Simulation summary

crystal	space group	case	method	remark	result
GaAl3AsPSb2	Cm	-	PET-OMat-S (machine-learned potential)	-	energy of formation -0.3 eV/atom
SnSi₃C₂Ge₂	C2	neutral point defect Vac_Si (site 2 of 2), 32-atom supercell, referenced to the pure elements	r2SCAN+D3(BJ)+SOC	doubtful: it includes the strain energy of another functional's geometry	defect formation energy 3.2 eV
TaMo5W3	Imm2	-	EAM (force field)	-	transverse speed of sound in a polycrystal 2.991 km/s; elastic Debye temperature 395.1 K
U₃Si₂C₂	I4/mmm	neutral point defect Vac_U (18-fold site), 35 atoms per supercell	DFT-PBEsol	-	largest shift of a host atom 0.278 Å
MgCd₂Zn₃S₆	P31m	(101̄0) facet, 5.9-Å-thick slab	AM05	-	ionization energy 6.2 eV
PdNi₄	C2/m	(100) facet, 3.6-Å-thick slab	rMS-RPBEl	-	density of states within about 0.2 eV of the Fermi level 0.750 states/eV per atom; spin polarisation near the Fermi level -60.09 %; largest spin moment on one atom 0.983 μB
Ti2NbPt3	Imma	-	DFT-r2SCAN	-	volume 16 Å³/atom
TaPdCu₄	F4̄3m	neutral point defect Vac_Cu, 24-atom supercell, referenced to the pure elements	MS0	doubtful: it includes the strain energy of another functional's geometry	defect formation energy 1.1 eV